Computed values

At the HSE06 hybrid DFT level, an interstitial H atom neighboring an O monovacancy in monoclinic HfO<sub>2</sub> (charge -2, spin 1/2, on the O site with 4 Hf at a mean 2.20 Å, about C1 symmetry, nucleus: H with 3 Hf at 1.96 to 2.49 Å and 1 O at 2.21 Å, part of the defect, 3.56 Å from the atom with the most spin) shows an A<sub>iso</sub>(¹H) of 3.37 MHz, a ¹H dipolar hyperfine coupling T (A∥ = a<sub>iso</sub> + 2T) of 2.13 MHz, a net spin within the atom's Voronoi cell of 0.015 electrons and a s-projected spin magnetization within the atom's PAW sphere of 0.001 electrons.